Computed values

crystal, theory, remark, thermodynamic energy threshold E_thr at 0 K [eV]
gas-phase dissociative electron attachment e⁻ + MoPhCl5 → MoPhCl4 + Cl⁻, ωB97M-V//ωB97X-D3(BJ), not checked against measurements, -2.65